Simulation summary

- Te2SO7 (space group Pmn21): r2SCAN+rVV10 enthalpy of formation -1.27 eV atom⁻¹
- orthorhombic Cs5SbO5 (space group Pna21), spin-restricted: r²SCAN enthalpy of formation -1.53 eV atom⁻¹